First-principles data

optB88-vdW//rev-vdW-DF2 predicts that c-CH2CH2CH2CHCHCH/Ru(10-15) (remark: the same calculation in rev-vdW-DF2 missed its lab check) has an E_f (vs. CH4(g), H2(g)) of 3.32 eV.
optB88-vdW//rev-vdW-DF2 predicts that NH2 adsorbed on Mo(110) precovered with 12.5 NH per nm² (1.12 nm² cell) (remark: the same calculation in rev-vdW-DF2 missed its lab check on clean surfaces) has an E_f (vs. NH3(g), H2(g)) of -0.63 eV and an adsorption energy relative to that on the clean surface (positive = destabilized) of 0.64 eV.